Computed values

According to LAK on r2SCAN geometries, an O atom (bonded to 2 In and 1 Ga; 2.92 Å from the defect) at an O vacancy (charge 0; the missing O was bonded to 1 In and 2 Ga; nearest metals In at 1.6 Å, Ga at 1.8 Å, Ga at 2.1 Å, In at 2.9 Å and In at 3.6 Å) in amorphous indium gallium zinc oxide with an atomic ratio of In:Ga:Zn = 2:3:1 (remark: such values missed their lab check; a learned potential made the glass) has a quadrupole coupling C_Q of ¹⁷O of -4.41 MHz.
According to r2SCAN, an O atom (bonded to 3 In and 1 Zn; 3.93 Å from the defect) at interstitial H (charge -1; as a hydroxyl; nearest metals Zn at 2.4 Å, In at 2.6 Å, In at 2.6 Å, In at 2.7 Å and In at 2.9 Å) in In-Zn-O in the amorphous phase (In:Zn at. ratio 5:1) (remark: such values missed their lab check; a learned potential made the glass; metals trap two of the electrons, and in HSE06 such forms are almost never as stable as charge +1; includes a lasting rearrangement of the glass) has a quadrupole coupling C_Q of ¹⁷O of -2.20 MHz and a field-gradient asymmetry η of 0.73.